Calculated properties

Be3(PO4)2·2H2O [C2/c] by r²SCAN → hole effective mass along b 5.2 m₀, mh at 16° to the (001) plane normal 12 m₀, mh at 16° to [100] 24 m₀